Calculated properties

formula, space group, theory, remark, formation enthalpy [eV per atom]
La4AuGa, #123, MACE-MPA-0 (machine-learned potential), -, -0.44
Cu4Zn2Sn2SeS7, Pm, r2SCAN, -, -0.57
CoInSn4, #123, PET-OMat-S (machine-learned potential), -, 0.03
Ta3Mo2Co, #123, RPA@PBEsol, doubtful: it includes the strain energy of another functional's geometry, -0.16
Ta2WMoP4, #25, r2SCAN+rVV10, doubtful: it includes the strain energy of another functional's geometry, -0.79
Mg3BN3, #123, LDA, -, -1.05
ZnHgSTe, Pmm2, HSE06, -, -0.50
CsBrF2, #166, PET-MAD-S 1.6 (machine-learned potential), -, -1.97
Cs3KLi2P2, #6, SOGGA11, doubtful: it includes the strain energy of another functional's geometry, -0.18
Al4Sb3P, P-43m, PET-OMat-S (machine-learned potential), -, -0.22
Y3CuSnS7, #173, mBEEF, doubtful: it includes the strain energy of another functional's geometry, -1.59
HfZrTaNbGe2, #15, r2SCAN+SOC, -, -0.71